PBEsol run on TiMoSi2 in P-6m2 (remark: without LO-TO splitting) finished: highest zone-center phonon frequency = 427 cm⁻¹
PBE+D3(BJ) run on InGaSSe in R3m (remark: without LO-TO splitting) finished: highest zone-center phonon frequency = 292 cm⁻¹
PET-OMat-S (machine-learned potential) run on WPtNi in Imm2 (remark: without LO-TO splitting) finished: highest zone-center phonon frequency = 220 cm⁻¹
PBEsol run on In2AlP2Sb in P-3m1 (remark: without LO-TO splitting) finished: highest zone-center phonon frequency = 275 cm⁻¹
PBEsol run on CeNi2GaAs in I4mm (remark: without LO-TO splitting) finished: highest zone-center phonon frequency = 258 cm⁻¹
PET-OMAD-S (machine-learned potential) run on K2HCl in R-3m (remark: without LO-TO splitting) finished: highest zone-center phonon frequency = 568 cm⁻¹
PET-OMAD-S (machine-learned potential) run on ordered Hf0.8Zr0.2C in C2/m (remark: without LO-TO splitting) finished: highest zone-center phonon frequency = 643 cm⁻¹
PBEsol run on InScZnO4 in R3m (remark: without LO-TO splitting) finished: highest zone-center phonon frequency = 634 cm⁻¹
MACE-MPA-0 (machine-learned potential) run on Zr2OsCu in P4/mmm (remark: without LO-TO splitting) finished: highest zone-center phonon frequency = 209 cm⁻¹
PET-MAD-S 1.6 (machine-learned potential) run on CuInSSe in P3m1 (remark: without LO-TO splitting) finished: highest zone-center phonon frequency = 271 cm⁻¹
MACE-MPA-0 (machine-learned potential) run on TiSiO4 in I41md (remark: without LO-TO splitting) finished: highest zone-center phonon frequency = 859 cm⁻¹
optB88-vdW run on ZrSnS4 in P2/m (remark: without LO-TO splitting) finished: highest zone-center phonon frequency = 317 cm⁻¹
MACE-MPA-0 (machine-learned potential) run on LaSi2NbO8 in I-4m2 (remark: without LO-TO splitting) finished: highest zone-center phonon frequency = 986 cm⁻¹
PBEsol run on Hf2V2CN3 in C2/m (remark: without LO-TO splitting) finished: highest zone-center phonon frequency = 734 cm⁻¹
PBEsol run on PdCdO3 in Cc (remark: without LO-TO splitting) finished: highest zone-center phonon frequency = 684 cm⁻¹
SevenNet-0 (machine-learned potential) run on Ga3Al2AsSb4 in Cm (remark: without LO-TO splitting) finished: highest zone-center phonon frequency = 294 cm⁻¹
MACE-MPA-0+D3(BJ) (machine-learned potential) run on InGa2Al2Sb5 in R3m (remark: without LO-TO splitting) finished: highest zone-center phonon frequency = 300 cm⁻¹
PET-OMAD-S (machine-learned potential) run on AuCuSn2 in P-3m1 (remark: without LO-TO splitting) finished: highest zone-center phonon frequency = 208 cm⁻¹
PBEsol run on InGa2Al2As5 in I-4m2 (remark: without LO-TO splitting) finished: highest zone-center phonon frequency = 374 cm⁻¹
MACE-MPA-0 (machine-learned potential) run on InCu3O2 in R-3m (remark: without LO-TO splitting) finished: highest zone-center phonon frequency = 610 cm⁻¹
PBE run on NbW2Si6 in C2/m (remark: without LO-TO splitting) finished: highest zone-center phonon frequency = 398 cm⁻¹
PET-MAD-S 1.6 (machine-learned potential) run on LaVN2F2 in Imma (remark: without LO-TO splitting) finished: highest zone-center phonon frequency = 992 cm⁻¹
SevenNet-l3i5 (machine-learned potential) run on ordered Si1.5Ge0.5C in I-4m2 (remark: doubtful: it relaxed to a cell whose proportions differ from the given one's by over 8%; without LO-TO splitting) finished: highest zone-center phonon frequency = 779 cm⁻¹
PBE+D3(BJ) run on ordered W0.5Mo0.5Te2 in Cm (remark: without LO-TO splitting) finished: highest zone-center phonon frequency = 277 cm⁻¹